Relaxed structures from a DFT study of the aqueous cleavage of the Si-O bond of SiF3-OSO2OH (a cluster model of SiO2 in sulfuric acid) by acid hydrolysis with H3O⁺; 3 further explicit waters

They can include metastable forms and fragments. Learned potentials proposed many of the starting structures.

An intermediate (3 F, 10 H, 8 O, 1 S and 1 Si atoms, charge +1, singlet), relaxed in B3LYP-D4 in a continuum of water:
23
pbc="F F F"
O -1.125 -0.253 3.164
S -1.016 0.196 1.811
O -2.255 0.341 1.064
O -0.283 1.561 1.849
O -0.13 -0.702 0.961
Si 1.354 -1.678 1.211
F 0.465 -2.898 1.769
F 2.746 -2.562 1.208
F 1.917 -0.62 2.288
O -2.292 -0.415 -1.444
O 0.21 0.07 -1.895
O 0.353 2.368 -0.513
O 1.548 -1.435 -0.481
H -0.05 1.923 0.913
H -2.881 0.161 -1.967
H -1.326 -0.247 -1.74
H 1.242 2.763 -0.498
H 0.526 0.113 -2.814
H -2.35 -0.127 -0.474
H 0.312 0.982 -1.497
H -0.237 3.067 -0.846
H 0.956 -0.785 -1.129
H 2.315 -1.824 -0.94

The products' complex (3 F, 10 H, 8 O, 1 S and 1 Si atoms, charge +1, singlet), relaxed in B3LYP-D4 in a continuum of water:
23
pbc="F F F"
O -0.228 -2.975 0.481
S 0.211 -2.069 1.642
O 0.464 -2.878 2.786
O 1.599 -1.481 1.207
O -0.734 -0.976 1.757
Si -0.356 -0.311 -2.202
F 0.641 -0.462 -3.462
F -1.678 -0.036 -3.166
F 0.937 -0.41 -1.121
O -0.306 1.538 2.353
O 0.807 2.444 0.22
O -0.589 1.293 -1.56
O -1.024 -1.671 -1.511
H 1.52 -0.973 0.358
H 0.179 1.931 1.538
H 0.279 1.614 3.131
H -0.465 0.558 2.174
H 1.753 2.218 0.161
H 0.758 3.415 0.145
H -1.306 1.871 -1.881
H 0.006 1.763 -0.852
H -0.577 -2.45 -0.359
H -1.893 -1.956 -1.838
